DFT results

At the DFT (PBEsol) level, MoCoNiSi6 [I4mm, No. 107] shows a crystal density of 5.178 g/cm³, an average nearest-neighbor distance of 2.320 angstrom, a lattice parameter along the a axis of 3.616 angstrom, a lattice parameter c of 18.74 angstrom and an average distance from the Mo site to its 8 nearest neighbors of 2.588 angstrom. At the LAK level, Sc2BiFeO6 [Cm, No. 8] (remark: doubtful) shows an electron effective mass of 4.34 m₀.